DFT results

hybrid DFT (HSE06) gives a Si dangling bond (backed by two Si and one Ge, a centre of the Pb family) with added SH near the interface of SiO2 on Si0.75Ge0.25(001) coherently strained to Si (0.9 angstroms inside the Si0.75Ge0.25 from interface 1) (remark: one site in one model; the site was built around H, so may be tight; a lower structure may be missing; its depth differs with its charge; not checked against measurements) a free-radical SH binding energy (positive for binding), total charge 0 unchanged of 2.87 eV, a binding energy (positive if bound) relative to a free SH radical, Fermi level at the VBM of Si0.75Ge0.25 of 2.87 eV, a binding energy (positive if bound) relative to a free SH radical, Fermi level at mid-gap of Si0.75Ge0.25 of 2.87 eV and a SH removal energy to a free SH radical with EF at the Si0.75Ge0.25 conduction-band minimum of 2.52 eV.